Q: What does rMS-RPBEl give for TiNiCuAl (F-43m)?
A: The calculated bandgap is 0.0 eV.

Task: estimate the DFT (LDA) result for cubic In4Sb3As (Pm-3m, No. 221).
Answer: calculated bandgap 0.0 eV